Calculated properties

HSE06 run on MgCo2F6 [P-31m, #162] finished: magnetic moment per atom = 0.67 μB per atom
HSE06 run on Ta2Co7 [C2/m, #12], fixed Hf2Co7 cell (remark: doubtful: it relaxed to a cell whose proportions differ from the given one's by over 8%) finished: magnetic moment per atom = 1.42 μB per atom
LDA run on LiScPdNi [F-43m, #216], fixed MgScPdNi cell finished: magnetic moment per atom = 0.00 μB per atom
PBEsol run on SrAg2CuF8 [I-4, #82] finished: magnetic moment per atom = 0.08 μB per atom
PBEsol run on LiLa2FeO6 [R-3, #148], (11-20) biaxial strain, ε∥ = -3%, ε⊥ = 0 (remark: not the ground state) finished: magnetic moment per atom = 0.30 μB per atom
PBEsol run on rock-salt NiO, FM state finished: magnetic moment per atom = 0.62 μB per atom
r²SCAN run on HgCr2O4 [I41/amd, #141], ε_biax = -2% in the (100) plane finished: magnetic moment per atom = 0.00 μB per atom
MS2 run on BaLaFe2O6 [P4/mmm, #123] (remark: doubtful: the run may have ended in a false, metastable or unconverged electronic or spin state) finished: magnetic moment per atom = 0.35 μB per atom